Simulation summary

Compound & Symmetry & System & Theory & Remark & Result \\
\hline
HgBeSe2 & I-42d & lanthanum-for-mercury substitution (LaHg) & hybrid DFT (HSE06) & further charges may be stable & (1+/0) charge transition level above the VBM 1.86 eV; (1+/0) charge transition level below the CBM 0.00 eV \\
Gd5Au2Sb & I4/mcm & (101) surface, ending in half a plane of Gd over Gd and Au & DFT (r2SCAN) & - & work function φ 2.90 eV \\
La3CuO2S3 & Pnma & (100) surface, ending in S over LaO & DFT (r2SCAN) & - & isotropic surface stress f (tensile positive) 0.4 N/m \\
Nb5S8 & P312 & neutral niobium vacancy defect (VNb), site 1a at 0 0 0, Nb-rich & r2SCAN+rVV10 & - & unrelaxed defect formation energy 2.18 eV; change in net magnetic moment 1.1 Bohr magnetons \\
rutile stannic oxide & P4_2/mnm & hydrogen–tantalum complex (H_i–Ta_Sn) & hybrid DFT (HSE06) & - & net spin moment at charge +2 0 Bohr magnetons \\
Sr0.762Ba0.238TiO3 & Pm-3m & random alloy & DFT (r2SCAN) & - & E_form -3.44 eV per atom \\
Sr3Ga2As4 & C2/c & (10-1) surface, Ga-terminated, with As beneath, from the bulk band edges & r2SCAN+rVV10 & - & electron affinity 2.59 eV \\
ordered ZnSe0.5S0.5 & P3m1 & hydrogen at an interstitial site (H_i) & r2SCAN with HSE06 band edges & - & (1+/1-) charge transition level above the VBM 1.65 eV; (1+/1-) charge transition level below the CBM 1.01 eV \\
Co2CrGa & Fm-3m & (100) surface, CrGa-terminated, with 2 Co beneath & DFT (r2SCAN) & - & work function φ 3.96 eV \\
Sc4C3 & I-43d & nitrogen-for-carbon substitution (NC) & hybrid DFT (HSE06) & further charges may be stable & (1+/0) charge transition level above the VBM 1.01 eV; (1+/0) charge transition level below the CBM 0.00 eV \\
Ho2CuGe6 & Amm2 & (011) surface, terminated by half a plane of Ge, with Ge and Ge beneath & DFT (r2SCAN) & - & work function φ 4.41 eV \\
GeTe2 (germanium ditelluride) & C2/c & (100) surface, Te-terminated, with Ge beneath & r2SCAN+rVV10 & - & isotropic surface stress f (tensile positive) 0.0 N/m \\